{"formula": "ordered Mg₀.₁₂₅Cd₀.₁₂₅Hg₀.₇₅S", "sg": "P4̄2m", "case": "Se incorporated on the S sublattice (next to 1 Cd and 3 Hg), 1 in 16", "xc": "GGA-PBEsol", "ΔE_sub [eV]": 0.1}
{"formula": "Ba₂MgUO₆", "sg": "Fm3̄m", "case": "N incorporated on the O sublattice, 1 in 18", "xc": "GGA-PBEsol", "ΔE_sub [eV]": 5.3}
{"formula": "Y₂CrFe", "sg": "R3m", "case": "Mn incorporated on the Cr sublattice, 1 in 7", "xc": "MACE-MPA-0 (machine-learned potential)", "ΔE_sub [eV]": -0.5}
{"formula": "stannite-type Cu₂CdSnSe₄", "case": "Ni incorporated on the Cu sublattice, 1 in 8", "xc": "r2SCAN+rVV10", "ΔE_sub [eV]": 0.6}
{"formula": "SnSi₆Ge₇", "sg": "Cm", "case": "Sb incorporated on the Ge sublattice (site 7 of 7), 1 in 21", "xc": "HSE06", "remark": "doubtful", "ΔE_sub [eV]": 1.2}
{"formula": "paramontroseite VO₂", "case": "Cr incorporated on the vanadium sublattice, 1 in 8", "xc": "r²SCAN", "remark": "doubtful", "ΔE_sub [eV]": 0.8}
{"formula": "ScCuZnAl", "sg": "F4̄3m", "case": "Y incorporated on the Sc sublattice, 1 in 8", "xc": "SOGGA", "remark": "doubtful: it includes the strain energy of another functional's geometry", "ΔE_sub [eV]": 0.2}
{"formula": "SrPdTe", "sg": "P6₃/mmc", "case": "S incorporated on the Te sublattice, 1 in 18", "xc": "r2SCAN+rVV10+SOC", "remark": "doubtful: it includes the strain energy of another functional's geometry", "ΔE_sub [eV]": -0.2}
{"formula": "NiTa₂O₆", "sg": "P4₂/mnm", "case": "P incorporated on the Ni sublattice, 1 in 4", "xc": "GGA-PBEsol", "ΔE_sub [eV]": -0.3}
{"formula": "Zr₂AuAg", "sg": "I4/mmm", "case": "In incorporated on the Au sublattice, 1 in 8", "xc": "GGA-PBEsol", "ΔE_sub [eV]": 0.4}
{"formula": "Ti5Al2C2N", "sg": "R-3m", "case": "Hf substituting for Ti (next to 3 C), 1 in 20", "xc": "SOGGA", "remark": "doubtful: it includes the strain energy of another functional's geometry", "ΔE_sub [eV]": 0.3}
{"formula": "ordered Hg₀.₇₅Zn₀.₂₅S₀.₅Se₀.₅", "sg": "Pmm2", "case": "P incorporated on the S sublattice (next to 4 Hg), 1 in 8", "xc": "r2SCAN+SOC", "remark": "doubtful: it includes the strain energy of another functional's geometry", "ΔE_sub [eV]": 1.3}
{"formula": "LuSbI6", "sg": "C2", "case": "Br substituting for I (site 3 of 3), 1 in 24", "xc": "HSE06+D3(BJ)", "ΔE_sub [eV]": -0.3}
{"formula": "wurtzite-derived Zn₃WN₄", "case": "Au incorporated on the Zn sublattice (site 2 of 2), 1 in 12", "xc": "PET-OMat-S (machine-learned potential)", "ΔE_sub [eV]": 3.1}
{"formula": "Cd7S6Se", "sg": "P1", "case": "Hg substituting for Cd (site 4 of 7), 1 in 14", "xc": "N12", "ΔE_sub [eV]": 0.9}
{"formula": "4H-SiC", "sg": "P63mc", "case": "Sn substituting for C (site 2 of 2), 1 in 36", "xc": "GGA-PBEsol", "remark": "doubtful: the cell isn't fully relaxed", "ΔE_sub [eV]": 7.6}